crystal, symmetry, case, functional, remark, result, experiment
RuCu3, Cmmm, -, DFT (PBEsol), -, mean carrier speed at the Fermi energy 4.922 10⁵ m/s, -
B2 AuZn, Pm-3m, -, DFT (PBE), doubtful, mean carrier speed at the Fermi energy 16.09 10⁵ m/s, -
InFeNAs, P3m1, -, DFT (PBEsol), doubtful, mean carrier speed at the Fermi energy 5.597 10⁵ m/s, -
LiO, P42/mmc, -, DFT (PBEsol), doubtful, mean carrier speed at the Fermi energy 2.925 10⁵ m/s, -
Mo2RhPt, Pmm2, "+1.6% biaxial strain parallel to (100), zero out-of-plane strain", DFT (PBEsol), doubtful, mean carrier speed at the Fermi energy 4.004 10⁵ m/s, -
TiMoN2, P-3m1, at 15 GPa, revPBE, doubtful, mean carrier speed at the Fermi energy 3.610 10⁵ m/s, -
InBC, P-6m2, -, DFT (r2SCAN), -, mean carrier speed at the Fermi energy 7.294 10⁵ m/s, -
L12 Ni3Pd, -, -, DFT (PBE), doubtful, mean carrier speed at the Fermi energy 2.390 10⁵ m/s, -
ordered HgS0.5Se0.5, Amm2, in the unit cell of Pb2SSe, DFT (LDA), -, mean carrier speed at the Fermi energy 2.780 10⁵ m/s, -
AuCu3-type YSn3, Pm-3m, -, optB88-vdW, -, mean carrier speed at the Fermi energy 6.755 10⁵ m/s; G_Hill 15.91 GPa; modulus of elasticity (Hill average) 43.74 GPa; C11 68.68 GPa; C12 53.12 GPa; C44 25.57 GPa, -
PdSTe, P3m1, -, LDA (VWN), doubtful, mean carrier speed at the Fermi energy 5.230 10⁵ m/s, -
CaS3, Pmm2, -, DFT (PBEsol), -, mean carrier speed at the Fermi energy 13.48 10⁵ m/s, -
MnS, P6_3/mmc, under 10 GPa, DFT (PBE), -, mean carrier speed at the Fermi energy 2.592 10⁵ m/s; largest on-site spin moment 2.781 μB, "MnS (α, Fm-3m) at ambient pressure: ordered moment = 5 μB (for Mn, 4.2 K)"
fcc Mg, -, -, optB88-vdW, doubtful, mean carrier speed at the Fermi energy 11.16 10⁵ m/s, -
In2NAs, R3m, "+3% biaxial strain parallel to (11-20), zero out-of-plane strain", optB88-vdW, doubtful, mean carrier speed at the Fermi energy 3.351 10⁵ m/s, -
Ni3Si, Pm-3m, +1% isotropic strain within the (001) plane, AM05, -, mean carrier speed at the Fermi energy 1.668 10⁵ m/s; energy difference ΔE with respect to the unstrained lattice 2.205 meV atom⁻¹; average of the two in-plane principal stresses (tension taken as positive) 3.491 GPa, -
PbVN2, R-3m, under 8 GPa, RPBE, -, mean carrier speed at the Fermi energy 4.273 10⁵ m/s, -
Ru2GeSi, P4/mmm, "+2% biaxial strain in the (110) plane, other dimensions held", revTPSS, doubtful, mean carrier speed at the Fermi energy 7.613 10⁵ m/s, -
CoCu3, Pmm2, -, WC, doubtful, mean carrier speed at the Fermi energy 2.852 10⁵ m/s, -
InAlNSb, P3m1, -, PW91, doubtful, mean carrier speed at the Fermi energy 4.470 10⁵ m/s, -
HfAgGa2, P4/mmm, +3% isotropic strain within the (001) plane, DFT (PBE), -, mean carrier speed at the Fermi energy 6.790 10⁵ m/s; average of the two in-plane principal stresses (tension taken as positive) 3.743 GPa, -
body-centered cubic Ag, -, -, AM05, -, mean carrier speed at the Fermi energy 13.90 10⁵ m/s; C11 106.2 GPa; C12 113.3 GPa; C44 74.28 GPa, -
IrAl3, R-3m, "ε_[1-100] = -1.6%, uniaxial", DFT (r2SCAN), doubtful, mean carrier speed at the Fermi energy 6.778 10⁵ m/s, -
hcp Cd, -, -3% isotropic strain within the (10-10) plane, revPBE+D3(BJ), doubtful, mean carrier speed at the Fermi energy 12.98 10⁵ m/s, -
In3Al, P-6m2, -, revPBE, doubtful, mean carrier speed at the Fermi energy 9.992 10⁵ m/s, -
rock-salt TiN, Fm-3m, -, DFT (PBEsol), doubtful, mean carrier speed at the Fermi energy 7.327 10⁵ m/s, -
CuAu3, Pm-3m, -, DFT (r2SCAN), -, mean carrier speed at the Fermi energy 9.584 10⁵ m/s, -
NiCu3, Pmm2, -, vdW-DF, doubtful, mean carrier speed at the Fermi energy 4.644 10⁵ m/s, -
L12 LaPb3, Pm-3m, +1% isotropic strain within the (001) plane, DFT (PBEsol), doubtful, mean carrier speed at the Fermi energy 5.205 10⁵ m/s, -
ordered PtSb0.5As0.5, P-6m2, -2% isotropic strain within the (0001) plane, DFT (PBE), doubtful, mean carrier speed at the Fermi energy 6.233 10⁵ m/s, -
ordered Si0.5Sn0.5, Pm-3m, -, DFT (PBEsol), -, mean carrier speed at the Fermi energy 13.64 10⁵ m/s; energy per atom referenced to the P-3m1 structure 163.6 meV atom⁻¹, -
NiFe, R-3m, -, DFT (r2SCAN), doubtful, mean carrier speed at the Fermi energy 3.622 10⁵ m/s, -